DFT results

| crystal | symmetry | theory | result |
|---|---|---|---|
| RhYH3 | Cmcm, orthorhombic | PBEsol | e-ph-limited resistivity at 300 K, minimised over current direction 6.28 uOhm cm; ratio of the resistivity along the least conductive direction to that along the most conductive 61.54; Ziman resistivity ρ_e-ph at T = 77 K 1.17 uOhm cm; temperature coefficient of the phonon-limited resistivity at 300 K 0.551 % per K; Drude relaxation time at 300 K 17.7 fs; plasma frequency (PBEsol) 3.90 eV |
| HfTe | P4/nmm, tetragonal | PBEsol | e-ph-limited resistivity at 300 K, minimised over current direction 66.18 uOhm cm; ratio of the resistivity along the least conductive direction to that along the most conductive 1.18; Ziman resistivity ρ_e-ph at T = 77 K 14.29 uOhm cm; temperature coefficient of the phonon-limited resistivity at 300 K 0.35 % per K; Drude relaxation time at 300 K 7.7 fs; plasma frequency (PBEsol) 3.01 eV |
| In4NiMgLu | P4/mmm, tetragonal | PBEsol | e-ph-limited resistivity at 300 K, minimised over current direction 9.06 uOhm cm; ratio of the resistivity along the least conductive direction to that along the most conductive 2.12; Ziman resistivity ρ_e-ph at T = 77 K 2.07 uOhm cm; temperature coefficient of the phonon-limited resistivity at 300 K 0.35 % per K; Drude relaxation time at 300 K 16.5 fs; plasma frequency (PBEsol) 5.19 eV |
| NiSrBN | P4/nmm, tetragonal | PBEsol | e-ph-limited resistivity at 300 K, minimised over current direction 90.01 uOhm cm; ratio of the resistivity along the least conductive direction to that along the most conductive 2.13; Ziman resistivity ρ_e-ph at T = 77 K 12.04 uOhm cm; temperature coefficient of the phonon-limited resistivity at 300 K 0.434 % per K; Drude relaxation time at 300 K 18.8 fs; plasma frequency (PBEsol) 1.54 eV |
| CuPt2Li | P6_3/mmc, hexagonal | r2SCAN | e-ph-limited resistivity at 300 K, minimised over current direction 3.37 uOhm cm; ratio of the resistivity along the least conductive direction to that along the most conductive 4.43; phonon-limited resistivity at 77 K from the Ziman formula (r2SCAN) 0.77 uOhm cm; phonon-limited temperature coefficient of resistivity α (r2SCAN, 300 K) 0.358 % per K; Drude momentum relaxation time at T = 300 K calculated with r²SCAN 23.3 fs; intraband plasma energy at the r2SCAN level 6.81 eV |
| CuMgGe | P4/nmm, tetragonal | PBEsol | e-ph-limited resistivity at 300 K, minimised over current direction 7.39 uOhm cm; ratio of the resistivity along the least conductive direction to that along the most conductive 1.67; Ziman resistivity ρ_e-ph at T = 77 K 1.33 uOhm cm; temperature coefficient of the phonon-limited resistivity at 300 K 0.36 % per K; Drude relaxation time at 300 K 15.7 fs; plasma frequency (PBEsol) 6.04 eV |
| Lu4PNCl4 | P-3m1 | r2SCAN | e-ph-limited resistivity at 300 K, minimised over current direction 32.30 uOhm cm; ratio of the resistivity along the least conductive direction to that along the most conductive 343.43; phonon-limited resistivity at 77 K from the Ziman formula (r2SCAN) 8.61 uOhm cm; phonon-limited temperature coefficient of resistivity α (r2SCAN, 300 K) 0.364 % per K; Drude momentum relaxation time at T = 300 K calculated with r²SCAN 7.9 fs; intraband plasma energy at the r2SCAN level 3.58 eV |
| SrPtP | P63/mmc | PBEsol | e-ph-limited resistivity at 300 K, minimised over current direction 23.98 uOhm cm; ratio of the resistivity along the least conductive direction to that along the most conductive 17.15; Ziman resistivity ρ_e-ph at T = 77 K 6.40 uOhm cm; temperature coefficient of the phonon-limited resistivity at 300 K 0.36 % per K; Drude relaxation time at 300 K 5.6 fs; plasma frequency (PBEsol) 4.99 eV |
| Os2LaSiP | I4mm, tetragonal | r2SCAN | e-ph-limited resistivity at 300 K, minimised over current direction 16.46 uOhm cm; ratio of the resistivity along the least conductive direction to that along the most conductive 2.82; phonon-limited resistivity at 77 K from the Ziman formula (r2SCAN) 4.48 uOhm cm; phonon-limited temperature coefficient of resistivity α (r2SCAN, 300 K) 0.37 % per K; Drude momentum relaxation time at T = 300 K calculated with r²SCAN 10.7 fs; intraband plasma energy at the r2SCAN level 3.98 eV |
| molybdenum phosphide | P-6m2, hexagonal | PBEsol | e-ph-limited resistivity at 300 K, minimised over current direction 8.30 uOhm cm; ratio of the resistivity along the least conductive direction to that along the most conductive 1.39; Ziman resistivity ρ_e-ph at T = 77 K 0.89 uOhm cm; temperature coefficient of the phonon-limited resistivity at 300 K 0.41 % per K; Drude relaxation time at 300 K 15.5 fs; plasma frequency (PBEsol) 5.56 eV |
| Ru5B7 | P-6m2, hexagonal | PBEsol | e-ph-limited resistivity at 300 K, minimised over current direction 4.91 uOhm cm; ratio of the resistivity along the least conductive direction to that along the most conductive 2.17; Ziman resistivity ρ_e-ph at T = 77 K 0.41 uOhm cm; temperature coefficient of the phonon-limited resistivity at 300 K 0.457 % per K; Drude relaxation time at 300 K 33.7 fs; plasma frequency (PBEsol) 4.93 eV |
| In2Pt | Fm-3m, cubic | PBEsol | e-ph-limited resistivity at 300 K, minimised over current direction 5.71 uOhm cm; ratio of the resistivity along the least conductive direction to that along the most conductive 1.00; Ziman resistivity ρ_e-ph at T = 77 K 1.14 uOhm cm; temperature coefficient of the phonon-limited resistivity at 300 K 0.35 % per K; Drude relaxation time at 300 K 14.0 fs; plasma frequency (PBEsol) 7.84 eV |
| SnNi2La2 | Immm, orthorhombic | PBEsol | e-ph-limited resistivity at 300 K, minimised over current direction 47.16 uOhm cm; ratio of the resistivity along the least conductive direction to that along the most conductive 1.34; Ziman resistivity ρ_e-ph at T = 77 K 11.43 uOhm cm; temperature coefficient of the phonon-limited resistivity at 300 K 0.34 % per K; Drude relaxation time at 300 K 10.8 fs; plasma frequency (PBEsol) 2.90 eV |
| AlMgLi2 | F-43m, cubic | PBEsol | e-ph-limited resistivity at 300 K, minimised over current direction 7.93 uOhm cm; ratio of the resistivity along the least conductive direction to that along the most conductive 1.00; Ziman resistivity ρ_e-ph at T = 77 K 0.90 uOhm cm; temperature coefficient of the phonon-limited resistivity at 300 K 0.39 % per K; Drude relaxation time at 300 K 16.1 fs; plasma frequency (PBEsol) 6.19 eV |
| LiPt2In4 | P4/mmm | PBEsol | e-ph-limited resistivity at 300 K, minimised over current direction 7.10 uOhm cm; ratio of the resistivity along the least conductive direction to that along the most conductive 1.05; Ziman resistivity ρ_e-ph at T = 77 K 1.46 uOhm cm; temperature coefficient of the phonon-limited resistivity at 300 K 0.35 % per K; Drude relaxation time at 300 K 12.3 fs; plasma frequency (PBEsol) 7.44 eV |
| BePt2Li | P4/mmm, tetragonal | r2SCAN | e-ph-limited resistivity at 300 K, minimised over current direction 3.36 uOhm cm; ratio of the resistivity along the least conductive direction to that along the most conductive 1.00; phonon-limited resistivity at 77 K from the Ziman formula (r2SCAN) 0.49 uOhm cm; phonon-limited temperature coefficient of resistivity α (r2SCAN, 300 K) 0.394 % per K; Drude momentum relaxation time at T = 300 K calculated with r²SCAN 25.2 fs; intraband plasma energy at the r2SCAN level 7.59 eV |
| LiZn2Al | P-3m1 | r2SCAN | e-ph-limited resistivity at 300 K, minimised over current direction 6.92 uOhm cm; ratio of the resistivity along the least conductive direction to that along the most conductive 1.85; phonon-limited resistivity at 77 K from the Ziman formula (r2SCAN) 1.37 uOhm cm; phonon-limited temperature coefficient of resistivity α (r2SCAN, 300 K) 0.37 % per K; Drude momentum relaxation time at T = 300 K calculated with r²SCAN 9.9 fs; intraband plasma energy at the r2SCAN level 7.78 eV |
| anti-CdI2-type dititanium oxide | P-3m1, trigonal | PBEsol | e-ph-limited resistivity at 300 K, minimised over current direction 14.02 uOhm cm; ratio of the resistivity along the least conductive direction to that along the most conductive 2.38; Ziman resistivity ρ_e-ph at T = 77 K 1.48 uOhm cm; temperature coefficient of the phonon-limited resistivity at 300 K 0.43 % per K; Drude relaxation time at 300 K 16.0 fs; plasma frequency (PBEsol) 3.65 eV |
| In2Mg3Na | P4/mmm, tetragonal | r2SCAN | e-ph-limited resistivity at 300 K, minimised over current direction 7.91 uOhm cm; ratio of the resistivity along the least conductive direction to that along the most conductive 2.68; phonon-limited resistivity at 77 K from the Ziman formula (r2SCAN) 1.94 uOhm cm; phonon-limited temperature coefficient of resistivity α (r2SCAN, 300 K) 0.35 % per K; Drude momentum relaxation time at T = 300 K calculated with r²SCAN 10.0 fs; intraband plasma energy at the r2SCAN level 7.01 eV |
| ZnRe2 | P6_3/mmc, hexagonal | PBEsol | e-ph-limited resistivity at 300 K, minimised over current direction 15.26 uOhm cm; ratio of the resistivity along the least conductive direction to that along the most conductive 1.14; square-wire resistivity ρ (w = 8 nm, T = 300 K) 26.7 uOhm cm |
| Be2Re | Fd-3m, cubic | PBEsol | e-ph-limited resistivity at 300 K, minimised over current direction 11.70 uOhm cm; ratio of the resistivity along the least conductive direction to that along the most conductive 1.00; Ziman resistivity ρ_e-ph at T = 77 K 1.43 uOhm cm; temperature coefficient of the phonon-limited resistivity at 300 K 0.40 % per K; Drude relaxation time at 300 K 10.1 fs; plasma frequency (PBEsol) 6.42 eV |
| La2CsTe3 | R3m, rhombohedral | PBEsol | e-ph-limited resistivity at 300 K, minimised over current direction 54.73 uOhm cm; ratio of the resistivity along the least conductive direction to that along the most conductive 68.87; Ziman resistivity ρ_e-ph at T = 77 K 17.37 uOhm cm; temperature coefficient of the phonon-limited resistivity at 300 K 0.34 % per K; Drude relaxation time at 300 K 11.5 fs; plasma frequency (PBEsol) 2.29 eV |
| Al6RaGe2 | I4/mmm, tetragonal | r2SCAN | e-ph-limited resistivity at 300 K, minimised over current direction 10.80 uOhm cm; ratio of the resistivity along the least conductive direction to that along the most conductive 36.07; phonon-limited resistivity at 77 K from the Ziman formula (r2SCAN) 2.15 uOhm cm; phonon-limited temperature coefficient of resistivity α (r2SCAN, 300 K) 0.378 % per K; Drude momentum relaxation time at T = 300 K calculated with r²SCAN 9.5 fs; intraband plasma energy at the r2SCAN level 5.68 eV |
| PdRuSc2 | Fm-3m, cubic | PBEsol | e-ph-limited resistivity at 300 K, minimised over current direction 4.98 uOhm cm; ratio of the resistivity along the least conductive direction to that along the most conductive 1.00; Ziman resistivity ρ_e-ph at T = 77 K 0.70 uOhm cm; temperature coefficient of the phonon-limited resistivity at 300 K 0.37 % per K; Drude relaxation time at 300 K 53.6 fs; plasma frequency (PBEsol) 4.28 eV |